Calculated properties

revPBE predicts that PbSrNb2O6 [#121] has a calculated band gap of 0.00 eV.
PBE0@PBE predicts that ordered CdSe0.5Te0.5 [#8] has a calculated band gap of 1.92 eV.